With DFT (PBEsol), we obtain for MgCdZnSe₃ in P3m1, #156 a mass density of 4.756 g/cc, a ⟨d_NN⟩ of 2.515 Å, a unit-cell parameter a of 4.160 Å, a lattice parameter c of 10.23 Å and a mean distance between the selenium site and the 4 closest atoms of 2.552 Å.
With DFT (PBE), we obtain for TaCr4CN4 in P3m1 a mass density of 8.662 g/cc, a ⟨d_NN⟩ of 2.058 Å, a unit-cell parameter a of 2.762 Å, a lattice parameter c of 13.26 Å and a mean distance between the chromium site and the 6 closest atoms of 2.048 Å.
With DFT (PBE), we obtain for NbW₄GeSi₉ in I4mm, #107 a mass density of 9.086 g/cc, a ⟨d_NN⟩ of 2.629 Å, a unit-cell parameter a of 3.248 Å, a lattice parameter c of 39.96 Å and a mean distance between the niobium site and the 10 closest atoms of 2.677 Å.
Calculations on CaF2-type CoSi₂ (ε_biax = -0.75% in the (110) plane) with DFT (PBEsol) yield a mass density of 5.144 g/cc, a ⟨d_NN⟩ of 2.289 Å, a shortest Co–X distance (X in the first shell) of 2.289 Å, a longest center-to-vertex distance in the Co coordination polyhedron of 2.299 Å and a strain perpendicular to the (110) plane of 0.620 %. Experimentally, unstrained CoSi2 (cubic, Fm-3m) has a density of 4.9 g/cm³ (298 K).